HfWCGe [R3m], N-on-C substitution, site fraction 1/7 / DFT (PBEsol) / DOS near EF (about ±0.4 eV): 0.425 states/eV per atom
HfZrSeTe3 [P3m1], As substituting for Te (site 2 of 6), 1 in 18 / optB88-vdW / DOS near EF (about ±0.4 eV): 0.279 states/eV per atom
LaNi4Pt [Cmmm] / DFT (PBE) / DOS near EF (about ±0.4 eV): 1.066 states/eV per atom / electron spin polarization in an energy window around EF: -30.01 % / largest on-site spin moment: 0.401 μB / mixing energy relative to LaNi5 and LaPt5 in the P6/mmm structure: -72.22 meV per atom
L12 AlFe3 [Pm-3m] / DFT-LDA / DOS near EF (about ±0.4 eV): 0.641 states/eV per atom / electron spin polarization in an energy window around EF: -43.32 % / largest on-site spin moment: 2.347 μB; vs lab value: AlFe3 (Fm-3m): ordered moment 2.14 μB (for Fe, Fe I site)
NbSSe, Br-on-Se substitution in a sheet, doped with 25% bromine / DFT (r2SCAN) / DOS near EF (about ±0.4 eV): 0.498 states/eV per atom
HfTa4Nb2C7 [R3m], P-on-C substitution (site 2 of 7), doped with 14.3% phosphorus / DFT (r2SCAN) / DOS near EF (about ±0.4 eV): 0.361 states/eV per atom
NaBi [P4/mmm], Zr substituting for Na, 1 in 16 / RPBE / DOS near EF (about ±0.4 eV): 0.400 states/eV per atom
WZrSeTe3 [P3m1] / rev-vdW-DF2 / DOS near EF (about ±0.4 eV): 0.437 states/eV per atom